formula, case, theory, remark, result
pristine Ru(0001), "surface Ru atom (bonded to 9 Ru, and to Mo of the adsorbate; 0.1 Å below the adsorbate-free surface's top heavy atom) beside intact adsorbed MoO2Cl2, at a coverage of 0.99/nm²", PBEsol ΔSCF on r2SCAN+rVV10 geometries, "its lab check passed, but had no case like this; partly dissociated, with a bond stretched by over 18%; at best metastable, as a reacted form is lower", "EB(Ru 3d5/2) (EF = 0, calibrated to one experimental line) 279.73 eV; Ru 3d5/2 binding energy shift relative to the substrate peak -0.26 eV"
bare (110) face of RuAl, "surface Ru atom (bonded to 6 Al and 4 Ru, and to Cl of the adsorbate; 0.2 Å above the adsorbate-free surface's top heavy atom; one of 4 alike) beside intact adsorbed TaCl5, at a coverage of 1.00/nm²", r2SCAN ΔSCF on r2SCAN+rVV10 geometries, "its lab check passed, but had no case like this; its calibration, in a metal, may not carry over; at best metastable, as a reacted form is lower", "EB(Ru 3d5/2) (EF = 0, calibrated to one experimental line) 278.94 eV"
gaseous bis(ethylcyclopentadienyl)ruthenium (Ru(EtCp)2), "Ru atom (bonded to 10 C), isolated molecule", RPBE ΔSCF on r2SCAN+rVV10 geometries, "its lab check passed, but lacked some of these elements; its calibration, in a metal, may not carry over; less sure for a transition metal in a compound", "Ru 3d5/2 binding energy (referenced to the vacuum level, calibrated to one measured line) 285.37 eV"